First-principles data

According to r2SCAN, orthorhombic SnMg$_2$O$_4$ (Pbam, orthorhombic) has a formation energy of -2.48 eV per atom.

At the r2SCAN level, a neutral B vacancy defect (VB) in trigonal BaBPO$_5$ (P3$_2$21, trigonal) shows a change of the net moment by a vacancy of 1 μB.

According to r2SCAN, monoclinic Ir$_{16}$ZnSr$_7$O$_{48}$ (Cm, monoclinic) has a formation energy of -1.32 eV per atom.

At the r²SCANh level, Li4Sr4Sb3As (Pm) shows a computed least direct gap of 1.57 eV, a computed band gap with spin-orbit coupling of 1.42 eV, a density of 4.29 g/cm³ and an energy above competing phases of 12 meV/atom.

According to r2SCAN, monoclinic TaHf$_2$AlO$_8$ (P2, monoclinic) has a shear modulus of 81 GPa and a Young's modulus of 212 GPa.

At the DD-RSH-CAM level, tetragonal CO$_2$ (P4$_2$/mnm, tetragonal) shows a computed excess of the least direct gap over the band gap by DD-RSH-CAM of 0.57 eV.

At the r2SCAN level, cubic Sn$_4$In$_3$Pt$_3$ (Im$\bar{3}$m, cubic) shows a computed band gap of 0.00 eV.

At the r²SCAN+rVV10 level, tetragonal Hg$_2$Ag$_2$Zr$_{15}$Sb (P4$_2$/m, tetragonal) shows a shear modulus of 60 GPa and a Young's modulus of 154 GPa.

According to r2SCAN, the (11-2) surface of Y2C2Te (C2/m) has a work function of 2.97 eV.

According to r2SCAN, Ti3P-type Ta$_3$Ge(110) surface has a work function of 3.74 eV.

At the r2SCAN level, rhombohedral InSc$_2$B$_3$ (R$\bar{3}$m, rhombohedral) shows a net magnetic moment of 0.00 μB per atom.

At the r²SCAN+rVV10 level, cubic Ag$_3$Si$_5$As$_6$ (I$\bar{4}$3m, cubic) shows a computed band gap of 0.48 eV.

At the r2SCAN level, triclinic MoSb$_2$S(101) surface (P$\bar{1}$, triclinic) shows a work function of 4.52 eV.

At the r²SCAN+U level, triclinic V$_9$Ni$_4$O$_{27}$ (P$\bar{1}$, triclinic) shows a density of 4.23 g/cm³ and an energy above competing phases of 40 meV/atom.

According to r2SCAN, DyRuB2 (Pnma) (remark: 4f levels left out) has a computed band gap of 0.00 eV.

According to the study of a defect (r²SCAN+rVV10, against HSE06's band edges, with one trapped carrier's self-interaction removed), Si on As's site in MgAl4As4Te (Pca21) has a defect's formation energy in mid-gap, under the growth that favours it of 0.72 eV.